Simulation summary

Crystal  Symmetry  Case  Method  Remark  Result  expt.
VPd4Cu3  Im-3m  -  r2SCAN meta-GGA  -  bulk elastic modulus 171 GPa  -
Ta<sub>5</sub>Re<sub>2</sub>Os<sub>8</sub>Al<sub>5</sub>(102) surface  I4/mmm  -  r2SCAN meta-GGA  -  surface energy per unit area 3.42 J m-2  -
Th<sub>3</sub>BiSb<sub>3</sub>  R3c  -  HSE06 hybrid DFT  -  theoretical smallest direct gap 0.44 eV; theoretical band gap including spin-orbit coupling 0.00 eV  -
Fe<sub>7</sub>O<sub>7</sub>(OH)<sub>5</sub>  Cm  -  r²SCAN+U+rVV10  the magnetic order is undecided  total magnetic moment per atom 0.12 μB/atom  -
Gd2NF3  Ibam  (121) surface  r2SCAN meta-GGA  -  surface energy per unit area 0.69 J m-2  -
CaCdVO<sub>3</sub>Te  P2<sub>1</sub>/m  -  r2SCAN meta-GGA  the magnetic order is undecided  max. atomic moment 0.72 μB; saturation magnetization 0.08 T; FM stabilisation energy against the most favourable competing order 0.0 meV per magnetic atom  -
Cu<sub>3</sub>AlTe<sub>4</sub>(101) surface  I-42m  -  r²SCAN+rVV10  -  surface energy per unit area 0.55 J m-2  -
MnTc<sub>3</sub>O<sub>8</sub>  C2/m  -  r2SCAN meta-GGA  -  V/N 10.6 Å³ per atom  -
chalcopyrite zinc tin phosphide  -  -  r2SCAN meta-GGA  -  bulk elastic modulus 74 GPa  bulk modulus = 69.4 GPa (chalcopyrite, 298 K)
Fe4NiPt2  I4/mmm  (107) surface  r2SCAN meta-GGA  -  electron work function 4.72 eV  -
K<sub>2</sub>LiSb<sub>3</sub>O<sub>9</sub>  Pn-3  -  HSE06 hybrid DFT  -  theoretical smallest direct gap 4.02 eV  -
Mn2FeO3  Ibam  -  r2SCAN meta-GGA  -  bulk elastic modulus 115 GPa  -